Simulation summary

Task: estimate the DFT-PBEsol result for CaHf2N3 (P63/mmc) (wavelength: 633, thickness: 10).
Answer: CIELAB yellow-blue coordinate b* -18, CIELAB chroma 18, solar absorptance α_s (flat surface) 59 %, T_vis (daylight, 10 nm thick film) 75 %, hyperbolic bandwidth 0.00 eV and polarised reflectance contrast ΔR at 633 nm 14 points

Q: What does DFT-PBEsol give for CaMgPd (P4/nmm) (wavelength: 800, thickness: 10)?
A: The CIELAB yellow-blue coordinate b* is 16, the CIELAB chroma is 16, the solar absorptance α_s (flat surface) is 29 %, the T_vis (daylight, 10 nm thick film) is 46 %, the hyperbolic bandwidth is 0.00 eV and the polarised reflectance contrast ΔR at 800 nm is 5 points.

Task: estimate the DFT-PBEsol result for GeLiMg (Pmmn) (wavelength: 250, thickness: 10).
Answer: CIELAB yellow-blue coordinate b* -8, CIELAB chroma 9, solar absorptance α_s (flat surface) 43 %, T_vis (daylight, 10 nm thick film) 15 %, hyperbolic bandwidth 1.29 eV and polarised reflectance contrast ΔR at 250 nm 8 points

Task: estimate the DFT-PBEsol result for AcBiTe (I4/mmm) (wavelength: 555, thickness: 200).
Answer: CIELAB yellow-blue coordinate b* -7, CIELAB chroma 9, solar absorptance α_s (flat surface) 52 %, T_vis (daylight, 200 nm thick film) 1 %, hyperbolic bandwidth 1.05 eV and polarised reflectance contrast ΔR at 555 nm 9 points

Q: What does DFT-PBE give for Na4TlSe (Cmcm) (wavelength: 633, thickness: 10)?
A: The CIELAB yellow-blue coordinate b* is 5, the CIELAB chroma is 8, the solar absorptance α_s (flat surface) is 47 %, the daylight transmission through a film of thickness 10 nm is 41 % and the hyperbolic bandwidth is 1.08 eV.

Q: What does DFT-PBEsol give for MgPdSn (F-43m) (wavelength: 633, thickness: 10)?
A: The CIELAB yellow-blue coordinate b* is 57, the CIELAB chroma is 57, the solar absorptance α_s (flat surface) is 23 %, the T_vis (daylight, 10 nm thick film) is 72 %, the hyperbolic bandwidth is 0.00 eV and the polarised reflectance contrast ΔR at 633 nm is 0 points.

Task: estimate the DFT-r2SCAN result for BaIr2Si2 (I4/mmm) (wavelength: 633, thickness: 10).
Answer: CIELAB yellow-blue coordinate b* 7, CIELAB chroma 9, solar absorptance α_s (flat surface) 53 %, T_vis (daylight, 10 nm thick film) 39 %, hyperbolic bandwidth 0.00 eV and polarised reflectance contrast ΔR at 633 nm 13 points

Task: estimate the DFT-r2SCAN result for UB2C (R-3m) (wavelength: 633, thickness: 10).
Answer: CIELAB yellow-blue coordinate b* 3, CIELAB chroma 3, solar absorptance α_s (flat surface) 50 %, T_vis (daylight, 10 nm thick film) 31 %, hyperbolic bandwidth 0.00 eV and polarised reflectance contrast ΔR at 633 nm 9 points